## silicon segregated at the Ru(0001)∥TiN(001) coincidence interface, Γ = 1/1.01 atoms/nm², 16:11 interface supercell, twisted by 4.3°, TiN lattice strained 3.1% and -0.2%
RPBE results
remark: not checked against measurements; an idealized interface, with no sites tried inside the TiN
segregation energy at the preferred site with respect to the substitutional position in bulk Ru (negative = exothermic): -1.17 eV

## Ru(0001)/β-Si₃N₄(0001) CSL heterointerface containing Pt, Γ = 1/1.58 atoms/nm², 25:3 interface supercell, twisted by 30°, Si₃N₄ lattice strained 2.6% and 2.6%
RPBE results
remark: not checked against measurements; an idealized interface, with no sites tried inside the Si3N4
segregation energy at the preferred site with respect to the substitutional position in bulk Ru (negative = exothermic): -0.66 eV

## Re at the coincidence interface of Ru(0001) with bcc Ta(110), substituting on the most compressed Ru site, one solute atom per 0.76 nm², matched at 6:5 surface cells, rotated by 19.5°, Ta strained by 0.2% and -1.8%
r²SCAN results
remark: not checked against measurements; an idealized interface, with no sites tried inside the Ta
E_seg vs. substitutional solute in bulk Ru (E_seg < 0: segregation favored): 0.02 eV

## S at the Σ13 (31-40)[0001] STGB in hcp Ru, one solute per 0.83 nm² of GB, occupying the most loosely packed Ru site
r²SCAN results
remark: this method missed its lab check
E_seg vs. substitutional solute in bulk Ru (E_seg < 0: segregation favored): -1.19 eV

## Mn at the coincidence interface of Ru(0001) with N-terminated wurtzite AlN(000-1), one solute atom per 0.76 nm², matched at 4:3 surface cells, rotated by 30°, AlN strained by 0.5% and 0.5%
RPBE results
remark: not checked against measurements; an idealized interface, with no sites tried inside the AlN
segregation energy at the preferred site with respect to the substitutional position in bulk Ru (negative = exothermic): -0.48 eV

## interfacial Zn in the Ru(0001)/Ti(0001) coincidence cell, solute replacing Ru at its most open site, area per solute 1.01 nm², 16:13 surface unit-cell matching, misorientation 13.9°, Ti ε = 2.2% / 2.2%
r²SCAN results
remark: not checked against measurements; an idealized interface, with no sites tried inside the Ti
E_seg vs. substitutional solute in bulk Ru (E_seg < 0: segregation favored): -0.48 eV

## Al at the coincidence interface of Ru(0001) with two sheets of graphene, substituting for Ru 3.3 Å from the interface plane, one solute atom per 0.82 nm², matched at 13:16 surface cells, rotated by 13.9°, graphene strained by -1% and -1%
r²SCAN+rVV10 results
remark: not checked against measurements; an idealized interface, with no sites tried inside the graphene
E_seg vs. substitutional solute in bulk Ru (E_seg < 0: segregation favored): -0.07 eV

## Sn at the coincidence-site interface formed by Ru(0001) and 3C-SiC(111) with Si termination, substituting for Ru 1.2 Å from the interface plane, one solute atom per 0.76 nm², matched at 4:3 surface cells, rotated by 30°, SiC strained by 1.4% and 1.4%
r²SCAN results
remark: not checked against measurements; an idealized interface, with no sites tried inside the SiC
E_seg vs. substitutional solute in bulk Ru (E_seg < 0: segregation favored): -0.56 eV

## Cl at the coincidence-site interface formed by Ru(0001) and WC-structure TaN(0001) with Ta termination, solute replacing the most open Ru atom, one per 1.01 nm², 16:13 surface-cell coincidence, 13.9° rotation, strain on TaN 2.2% and 2.2%
r²SCAN results
remark: not checked against measurements; an idealized interface, with no sites tried inside the TaN
E_seg vs. substitutional solute in bulk Ru (E_seg < 0: segregation favored): -0.87 eV

## Mn at the Ru(0001)/O-terminated α-quartz SiO₂(0001) coincidence interface, substituting for Ru 0.7 Å from the interface plane, one solute atom per 0.82 nm², matched at 13:4 surface cells, rotated by 13.9°, SiO₂ strained by -0.9% and -0.9%
r²SCAN results
remark: not checked against measurements; an idealized interface, with no sites tried inside the SiO2
E_seg vs. substitutional solute in bulk Ru (E_seg < 0: segregation favored): -1.27 eV